First-principles data

Co on the Si sublattice at the Σ5 (210)[001] symmetric tilt GB of NiSi2 with the fluorite structure (solute swapped for a Si atom 2.3 Å from the plane of the boundary, one per 1.30 nm² of boundary area) was studied in r²SCAN (remark: not checked against measurements), where its E_seg vs. substitutional solute in bulk NiSi2 (E_seg < 0: segregation favored) equals -0.19 eV.